Computed values

| formula | symmetry | system | method | remark | result |
|---|---|---|---|---|---|
| Hf8Ru3Ni | P4/mmm | - | PET-OMat-S (machine-learned potential) | - | modulus of rigidity (Hill average) 60.67 GPa; VRH-averaged elastic modulus E 159.5 GPa; stiffness matrix element C11 265.4 GPa; stiffness matrix element C12 84.75 GPa; stiffness matrix element C13 98.68 GPa; stiffness matrix element C33 201.2 GPa |
| Ru2Ni | Pnma | - | MACE-MPA-0 (machine-learned potential) | - | modulus of rigidity (Hill average) 129.2 GPa; VRH-averaged elastic modulus E 333.2 GPa; Poisson's ratio (Hill) 0.289; vL (polycrystal) 6.272 km s⁻¹; isotropic aggregate VS 3.416 km s⁻¹; θD from elastic constants 482.0 K |
| MgMn4S3Se2 | R3m | in the unit cell of MgCd4S3Se2 | PBEsol | - | modulus of rigidity (Hill average) 17.75 GPa; VRH-averaged elastic modulus E 45.87 GPa; stiffness matrix element C11 63.87 GPa; stiffness matrix element C12 24.77 GPa; stiffness matrix element C13 21.05 GPa; stiffness matrix element C33 69.72 GPa |
| Pd5Al | Cmmm | - | PBEsol | - | modulus of rigidity (Hill average) 59.15 GPa; VRH-averaged elastic modulus E 161.3 GPa; Poisson's ratio (Hill) 0.363; vL (polycrystal) 5.048 km s⁻¹; isotropic aggregate VS 2.340 km s⁻¹; θD from elastic constants 323.1 K |
| AuAgPdSn | Ama2 | - | PET-OMAD-S (machine-learned potential) | - | modulus of rigidity (Hill average) 20.06 GPa; VRH-averaged elastic modulus E 57.09 GPa; Poisson's ratio (Hill) 0.423; vL (polycrystal) 3.437 km s⁻¹; isotropic aggregate VS 1.254 km s⁻¹; θD from elastic constants 164.1 K |
| Ba3AsClBr2 | P4/mmm | on the lattice of Sr3AsClBr2 | r2SCAN | - | modulus of rigidity (Hill average) 19.56 GPa; VRH-averaged elastic modulus E 52.69 GPa; stiffness matrix element C11 143.1 GPa; stiffness matrix element C12 16.32 GPa; stiffness matrix element C13 14.76 GPa |
| MgTl2CdF6 | P4/mmm | - | GAM | - | modulus of rigidity (Hill average) 24.80 GPa; VRH-averaged elastic modulus E 65.29 GPa; stiffness matrix element C11 100.3 GPa; stiffness matrix element C12 41.36 GPa; stiffness matrix element C13 39.64 GPa |
| Ba2NiAg3Si2 | P3m1 | on the lattice of Ba2NiCu3Si2 | r2SCAN | doubtful | modulus of rigidity (Hill average) 33.22 GPa; stiffness matrix element C11 175.0 GPa; stiffness matrix element C12 74.45 GPa; Poisson's ratio (Hill) 0.350; vL (polycrystal) 4.505 km s⁻¹; isotropic aggregate VS 2.163 km s⁻¹ |
| KCuIn2Se4 | I-42m | - | MACE-MPA-0 (machine-learned potential) | - | modulus of rigidity (Hill average) 6.41 GPa; VRH-averaged elastic modulus E 18.17 GPa; stiffness matrix element C11 45.15 GPa; stiffness matrix element C12 33.77 GPa; stiffness matrix element C13 32.37 GPa; stiffness matrix element C33 43.16 GPa |
| MoCoSi4 | R-3m | - | MACE-MPA-0 (machine-learned potential) | - | modulus of rigidity (Hill average) 62.26 GPa; VRH-averaged elastic modulus E 162.8 GPa; stiffness matrix element C11 198.3 GPa; stiffness matrix element C12 125.6 GPa; stiffness matrix element C13 89.22 GPa; stiffness matrix element C33 266.3 GPa |
| Mg4Sn2S3Te3 | P3m1 | - | PET-MAD-S 1.6 (machine-learned potential) | - | modulus of rigidity (Hill average) 30.10 GPa; VRH-averaged elastic modulus E 76.25 GPa; stiffness matrix element C11 89.88 GPa; stiffness matrix element C12 34.84 GPa; stiffness matrix element C13 35.71 GPa; stiffness matrix element C33 98.65 GPa |
| K2HfCu2S4 | C2/m | - | PET-OMat-S (machine-learned potential) | - | modulus of rigidity (Hill average) 25.21 GPa; VRH-averaged elastic modulus E 63.59 GPa; Poisson's ratio (Hill) 0.261; vL (polycrystal) 4.149 km s⁻¹; isotropic aggregate VS 2.358 km s⁻¹; θD from elastic constants 283.6 K |
| Sc3Ru2Zn4 | C2/m | - | PET-OMat-S (machine-learned potential) | - | modulus of rigidity (Hill average) 32.21 GPa; VRH-averaged elastic modulus E 86.67 GPa; Poisson's ratio (Hill) 0.345; vL (polycrystal) 4.607 km s⁻¹; isotropic aggregate VS 2.238 km s⁻¹; θD from elastic constants 290.2 K |
| Al2SnSe | I-42d | - | PBEsol | - | modulus of rigidity (Hill average) 24.16 GPa; VRH-averaged elastic modulus E 62.56 GPa; stiffness matrix element C11 70.48 GPa; stiffness matrix element C12 42.72 GPa; stiffness matrix element C13 39.04 GPa |
| W3Ni | Pm-3n | - | PET-OMat-S (machine-learned potential) | - | modulus of rigidity (Hill average) 113.9 GPa; VRH-averaged elastic modulus E 300.5 GPa; stiffness matrix element C11 545.8 GPa; stiffness matrix element C12 142.3 GPa; stiffness matrix element C44 76.19 GPa; Poisson's ratio (Hill) 0.319 |
| Mn2Cu2N | P4/mmm | - | MACE-MPA-0 (machine-learned potential) | - | modulus of rigidity (Hill average) 47.01 GPa; VRH-averaged elastic modulus E 125.5 GPa; stiffness matrix element C11 165.2 GPa; stiffness matrix element C12 70.68 GPa; stiffness matrix element C13 111.8 GPa; stiffness matrix element C33 308.0 GPa |